The (100) facet of CsVO$_{2}$(SeO$_{3}$) [#4] (outermost layer O, subsurface O, from the bulk band edges) was studied in hybrid DFT (HSE06), where its conduction band minimum below the vacuum level equals 3.5 eV. a (110)-oriented Zn$_{2}$Ni$_{3}$O$_{8}$ surface [#12] (outermost layer O, subsurface O and Zn, from the bulk band edges) was studied in hybrid DFT (HSE06), where its conduction band minimum below the vacuum level equals 5.9 eV.